First-principles data

DFT (PBE) predicts that rutile tungsten dioxide has a formation energy from the elements of -1.9 eV atom⁻¹. As measured, WO2 (P21/c) has a formation enthalpy of -563 kJ/mol, or -1.95 eV/atom (298 K).
DFT (PBEsol) gives CoNiB (space group #46) a formation energy from the elements of -0.3 eV atom⁻¹.
RPBE gives silica (space group #33) (remark: doubtful: it includes the strain energy of another functional's geometry) a formation energy from the elements of -2.7 eV atom⁻¹. Experiment gives SiO2 (α) a formation enthalpy of -910.86 kJ/mol (298 K).
DFT (PBEsol) predicts that HfMoO5 (space group #8) (Cm atomic arrangement with 71% mixed pairs) has a formation energy from the elements of -2.6 eV atom⁻¹.